First-principles data

compound, symmetry, system, method, remark, result
monoclinic Ba2Sr3In2 intermetallic, C2/m, -, DFT-r2SCAN, -, magnitude of C_Q(In) 153 MHz; highest nuclear quadrupole resonance frequency of indium 23.6 MHz
Cu4CdZnSn2S8, P-42m, -, DFT-r2SCAN, -, hole-polaron mass m_pol 0.83 mₑ
a-LuNbO4/4H-SiC interface, -, -, DFT-r2SCAN, a learned potential made the glass, density ρ of the insulating film 6.423 g/cm^3; high-frequency dielectric constant of the insulator 3.965
monoclinic GdMoO4Cl, C2/m, -, DFT-r2SCAN, -, rms displacement of Gd along the a axis at 298 K 0.084 Å; rms displacement of Gd along the b axis at 298 K 0.089 Å; rms thermal displacement of Gd atoms parallel to c at 298 K 0.084 Å; rms displacement of Mo along the a axis at 298 K 0.080 Å; rms displacement of Mo along the b axis at 298 K 0.098 Å; rms thermal displacement of Mo atoms parallel to c at 298 K 0.077 Å
monoclinic Fe2Ni6Ge (iron nickel germanide), C2/m, -, r2SCAN + SOC, -, magnetic anisotropy constant K 0.26 MJ/m³; magnetocrystalline anisotropy (MCA) 0.020 meV per magnetic atom; μ₀H_a 0.58 T; magnetic hardness parameter √(K/(μ₀M_s²)) 0.51; theoretical limit of the magnetic energy product (BH)_max 248 kJ/m³
trigonal Sr2CaSe3 (strontium calcium selenide), P-3m1, -, r2SCAN+rVV10 and r2SCAN, -, hole-polaron mass m_pol 1.1 mₑ
orthorhombic Fe2PdP (iron palladium phosphide), Cmcm, -, r2SCAN + SOC, -, m_orb(Fe) for M ∥ [1 −3 0] 0.053 μ_B; m_orb(Pd) for M ∥ [1 −3 0] 0.003 μ_B; orbital magnetic moment of iron with spins along c 0.041 μ_B
CoZr6Cl15, Im-3m, at 300 K, DFT-r2SCAN, -, four-phonon scattering as a percentage of all scattering of heat-carrying phonons 7; percentage of lattice thermal conductivity from wave-like tunnelling 9
tetragonal Ba2MgGe2O7, P-421m, Ge antisite on the Mg site, r2SCAN with HSE06 band edges, further charges may be stable, (2+/0) thermodynamic transition level above the valence band edge 3.79 eV; (2+/0) thermodynamic transition level below the conduction band edge 1.73 eV
orthorhombic TiCoRhIr intermetallic, Pmmm, Mössbauer signal from 193Ir nuclei, DFT-r2SCAN, -, quadrupole splitting ΔE_Q of Ir 1.67 mm/s; V_zz(Ir) 9.92 ×10²¹ V/m²; EFG asymmetry parameter η at the Ir site 0.76
monoclinic VSbO5, C2/c, T/K = 300, DFT-r2SCAN, -, four-phonon scattering as a percentage of all scattering of heat-carrying phonons 28; percentage of lattice thermal conductivity from wave-like tunnelling 7
cubic Cu3TaSe4(100) on tetragonal SnO(001), -, -, r2SCAN+rVV10, -, ideal work of separation 0.50 J/m²